When holes in CuScS2 (space group No. 156) is calculated with r²SCAN + SOC (remark: The undoped crystal's own electrons and holes change the coefficient by 10 μV/K or more up to 10¹⁸ per cm³ at 900 K, and the second set's often at heavier doping and lower temperature too. Those values hang on the gap, and on giving electrons and holes the same relaxation time. r2SCAN usually makes a gap too narrow. HSE06 gives these bands a gap of 1.89 eV), the Seebeck coefficient α for a doping density of 1e+18/cm³ at 600 K is 669 μV K⁻¹, the Seebeck coefficient α for a doping density of 1e+19/cm³ at 600 K is 472 μV K⁻¹, the Seebeck coefficient α for a doping density of 1e+20/cm³ at 600 K is 280 μV K⁻¹ and the Seebeck coefficient α for a doping density of 1e+21/cm³ at 600 K is 118 μV K⁻¹.